Simulation summary

At the harmonic transition-state theory on optB88-vdW//rev-vdW-DF2 level, the reaction Ti(CH3)Cl3* + Si* → Ti(CH3)Cl2* + SiCl* on Si-terminated C54-TiSi2(111) (remark: the same calculation in rev-vdW-DF2 missed its lab check on barriers; the surface itself rearranges; the barrier may be too low, as DFT didn't follow the whole path) shows a log10 k_fwd (s⁻¹ per site, unit coverages) at 200 °C of 6.3, a log10 k_fwd (s⁻¹ per site, unit coverages) at 300 °C of 7.4 and a log10 k_fwd (s⁻¹ per site, unit coverages) at 400 °C of 8.1.

At the r²SCAN+rVV10 + harmonic transition-state theory on rescaled r²SCAN geometries and vibrations level, B_{i} diffusion in Pt in Fm-3m, no. 225 (under 1 bar each of B2H6 and H2, as if the solution stayed dilute and no compound formed) (remark: the same calculation in r2SCAN missed its lab check on diffusivities; run without spin, though r2SCAN would give the crystal moments; beyond the dilute limit, so only a formal value) shows a common logarithm of the permeability coefficient in atoms per metre per second at 100 °C of 16.9, a common logarithm of the permeability coefficient in atoms per metre per second at 400 °C of 21.8 and a common logarithm of the permeability coefficient in atoms per metre per second at 800 °C of 24.2.

According to HSE06, Hf5Ir3 in P6_3/mcm, no. 193 (r2SCAN structure) has a ρ₀λ product along a (constant mean free path approximation) of 34.0 ×10⁻¹⁶ Ω m², a ρ₀λ product along c (constant mean free path approximation) of 13.7 ×10⁻¹⁶ Ω m² and a ρ_0λ from the directionally averaged conductivity in the constant-mean-free-path approximation of 22.8 ×10⁻¹⁶ Ω m².

At the ωB97M-V with measured sublimation enthalpies and rev-vdW-DF2's formation energy of the solid level, the reaction TiCpCl3(g) + 4 Al(CH3)3(g) + 13/2 H2(g) → Al3Ti(s) + AlCl3(g) + CpH(g) + 12 CH4(g) (remark: this method missed its lab check) shows a heat of reaction at 298 K (ΔH) of -7.41 eV.

According to PBE0-D3(BJ)//ωB97X-D3(BJ), O⁻ production by DEA to gas-phase NbOBr with NbBr as the neutral fragment (remark: not checked against measurements) has a minimum energy thermochemically required for the reaction at 0 K of 5.92 eV.

At the r²SCAN+rVV10 level, one HF molecule on free-standing monolayer h-BN with a triangular nine-atom hole (six B and three N) whose 9 rim atoms each carry one H (at the transition state for passing through) (remark: a lower path may be missing; within the noise) shows a 4th highest harmonic vibrational frequency of the guest with the sheet fixed of 49 cm⁻¹ and a 5th highest harmonic vibrational frequency of the guest with the sheet fixed of 32 cm⁻¹.

At the binary-encounter-Bethe (BEB) theory on Hartree-Fock orbitals with an ωB97M-V threshold level, gaseous SiF4(NMe3) (name: tetrafluoro(trimethylamine)silicon) (remark: not checked against measurements) shows a total ionisation cross section σ_ion for 100 eV electrons of 15.0 Å², a total ionisation cross section σ_ion for 200 eV electrons of 13.1 Å², a total ionisation cross section σ_ion for 500 eV electrons of 8.28 Å² and a total ionisation cross section σ_ion for 1000 eV electrons of 5.18 Å².

According to PBEsol, the band of the symmetric N-C stretch of CH3 bonded to N (mixed with the rock of CH3 bonded to N; Si-N stretch of N bonded to two C and Si; one mode per cell) at the reacting site after the step SiMe3(NMe2) → SiMe3* + NMe2* on bare p(2x2) Si(100) slab with buckled Si–Si dimers (1.2 nm² cell) (remark: the product may have lower forms) has an average length of the stretching bonds of 1.445 Å.

According to CCSD(T)//ωB97X-D3(BJ), the gas-phase ion-pair formation e⁻ + SnH3Ph → SnH2Ph⁺ + H⁻ + e⁻ (remark: not checked against measurements) has a minimum energy thermochemically required for the reaction at 0 K of 9.25 eV.

According to rev-vdW-DF2//r²SCAN+rVV10, the reaction O-H* + PH2(tBu) → O-PH(tBu)* + H2 (PH2(tBu) = (tert-butyl)phosphine) on non-crystalline SiO2 with 4.1 surface OH groups per square nanometer (1.45 nm² cell) (remark: r2SCAN+rVV10 missed its lab check on barriers; one patch of a glass that a learned potential made; the slab has a lower form) has an energy barrier with respect to the adsorbed state of 2.65 eV and a ΔE_TS (vs. separated reactants) of 1.84 eV.

At the B3LYP-D4/C-PCM with no outer waters level, [Ni(C2O4)(H2O)4](aq) (octahedral, triplet, ligand bound by 2 carboxyl O; ligand, in any protonation state: oxalate) shows a length of the O–H bond to the most positive H atom of 0.971 Å, a ZPE correction of 327.1 kJ/mol and a coordination number of nickel of 6.

According to harmonic transition-state theory on optB88-vdW//rev-vdW-DF2, splitting of chemisorbed Al(CH3)Cl2 into adsorbed Al(CH3)Cl and a chlorine adatom on Al-terminated θ-CuAl2(001) (remark: the same calculation in rev-vdW-DF2 missed its lab check on barriers) has a log10 of the forward rate constant in s⁻¹ at 200 °C of 9.8, a log10 of the forward rate constant in s⁻¹ at 300 °C of 10.4, a log10 of the forward rate constant in s⁻¹ at 400 °C of 10.8, a log10 of the reverse rate coefficient in s⁻¹ per surface site at 300 °C, for unit coverages of the reacting species of 10.4 and a log10 of the reaction probability per gas-surface collision at 300 °C of 0.0.

According to RPBE, silicon diffusion along the Σ5 (310)[001] symmetric tilt grain boundary in fcc copper (remark: the same calculation in r2SCAN missed its lab check) has an activation energy for diffusion along [001] (including any defect formation energy) of 0.57 eV, an activation energy for diffusion along [1-30] (including any defect formation energy) of 1.05 eV, an activation energy in the easiest direction minus the bulk value of -0.99 eV and a segregation-corrected activation energy difference, Q_gb + E_seg − Q_bulk (easiest direction) of -1.30 eV.

According to r²SCAN, the P-4m2 phase of Si3Ge in which indium substitutes for 4.17% of the silicon atoms (1.5×10²¹ dopants per cm³) (ordered alloy, periodic array of neutral dopants, site beside 2 Si and 2 Ge, at the undoped r2SCAN lattice, site symmetry mm2) (remark: not checked against measurements; another form is close in energy, and other methods may prefer it) has a c-axis lattice strain upon cell relaxation of 0.609 %, a linear strain transverse to c on releasing the cell constraint of 0.580 %, a Δa/a per unit doping concentration of 3.91 Å3 and a theoretical energy gap change attributable purely to doping-induced lattice strain of 0.038 eV.

According to PBE0-D3(BJ), the gas-phase reaction Si2H6 + H2O → SiH2(SiH3)(OH) + H2 has a reaction enthalpy at 298 K of -55.1 kJ/mol and a reaction entropy ΔS_r (298 K, 1 bar) of -12 J/(mol K).

At the harmonic transition-state theory on RPBE//rev-vdW-DF2 level, the decomposition of surface-bound CH2 to surface-bound CH and H on Ir(111) with 5.8 coadsorbed I atoms per nm² (1.03 nm² cell) (remark: the saddle is mainly another motion than the bond's breaking) shows a log10 of the reverse rate coefficient in s⁻¹ per surface site at 300 °C, for unit coverages of the reacting species of 6.0.

According to r²SCAN+rVV10, α-PbO2-structured TiO2 with 2 Bi replacing Ti and 1 vacant O site for every 16 formula units (lowest arrangement found, stress-free) (remark: this method missed its lab check; the rutile cell can't hold a distortion that may lower it; the α-PbO2-type cell is partly reconstructed; these methods wrongly put other TiO2 phases below rutile; the α-PbO2-type cell's phonons weren't tested) has a relative energy (rutile = 0) of -83.7 meV per formula unit.

According to r²SCAN with half a core hole, an O atom (neighbours Zn at 1.97 Å (which has 4 O), Zn at 2.02 Å (4 O), In at 2.08 Å (5 O), Zn at 2.10 Å (5 O); 2.47 Å from the defect) at an O vacancy (charge +2; the missing O was bonded to 2 In and 2 Zn; nearest metals Zn at 2.1 Å, In at 2.4 Å, In at 2.5 Å, Zn at 2.5 Å and In at 3.2 Å) in amorphous In-Ga-Zn-O (In:Ga:Zn = 3:1:2) (1 eV broadening, energy scale calibrated to ZnO's measured peak) (remark: such values missed their lab check; a learned potential made the glass) has a X-ray absorption onset E_onset at the O K edge (0.25 Mb criterion) of 531.27 eV, an O K-edge XAS centroid (528–548 eV) of 538.84 eV, an O K-edge XAS peak position (1st of 5 peaks) of 533.8 eV, a photon energy of O K-edge absorption peak 2 of 5 of 535.7 eV, an energy of the 3rd of 5 absorption maxima at the oxygen K edge of 537.9 eV and a photon energy of the 4th of 5 absorption maxima at the oxygen K edge of 541.2 eV.

According to PBE0-D3(BJ)//ωB97X-D3(BJ), the gas-phase dissociative electron attachment e⁻ + OSiMe3 → SiMe3⁻ + O (parent molecule: trimethylsiloxyl radical) (remark: not checked against measurements) has a minimum energy thermochemically required for the reaction at 0 K of 4.12 eV.

According to r²SCAN, a native Si interstitial (Si_{i}) in beta-Si3N4 in P6_3/m, no. 176 (in its lowest form at each charge) (remark: the supercell may bias an open shell's anisotropy; not checked against measurements) has a dE_f/dε_∥ ((001) biaxial strain, tension positive, charge state +1, E_F = E_VBM) of -207 meV/% and a slope of defect formation energy vs. tensile strain, uniaxial stress along [100], charge +1, Fermi level at the valence band edge of -60 meV/%.

At the r²SCAN+rVV10 level, the reaction PH3(g) → PH2* + H* (dissociative adsorption) at two neighbouring rebonded atoms at a step's foot (bare Ge and bare Ge) on otherwise H-covered Si(001)-2×1 with rebonded SB steps (4.73 nm² cell) shows a length of the newly formed P-Ge bond in the product of 2.34 Å and a length of the newly formed H-Ge bond in the product of 1.54 Å.

According to r²SCAN+rVV10, an antipolar Pbca ZrO2 (011) slab in vacuum (3 cation layers) (indexed on a 10.1 × 5.3 × 5.1 Å cell, bare) (remark: not checked against measurements; the film left that phase as it relaxed, and what it became depends on the search) has an interlayer spacing between cation layers 1 and 2 (numbered from the surface, averaged over both faces) of 1.696 Å.

According to LAK + Boltzmann transport with a constant relaxation time, YNb6Sn6 in P6/mmm, no. 191 (r2SCAN structure) (remark: the same calculation in r2SCAN missed its lab check on Hall coefficients for a constant mean free path) has an ordinary R_H (B ∥ a, B → 0, 295 K) of 7.15 ×10⁻¹⁰ m³/C, an initial slope dρ_H/dB of the ordinary Hall resistivity at 295 K for B ∥ c (negative if electron-like) of 15.1 ×10⁻¹⁰ m³/C and an ordinary Hall effect (OHE) coefficient averaged over orientations at 295 K (weak field, negative for electrons) of 9.80 ×10⁻¹⁰ m³/C.

According to r²SCAN-D4//ωB97X-D3(BJ), the gas-phase dissociation BH(OMe) → B(OMe) + H (remark: not checked against measurements) has a 0 K bond dissociation energy of 2.63 eV.